| Compound | Space group | Case | Method | Volume [Å³/atom] |
|---|---|---|---|---|
| SiGeN₂O | Cm, #8 | superlattice, 1/1 stacking | DFT (LDA) | 13 |
| Pd₂Fe₂CoPtNi₂ | Pmmm, #47 | superlattice, 2/2 stacking | MACE-MPA-0 (machine-learned potential) | 13 |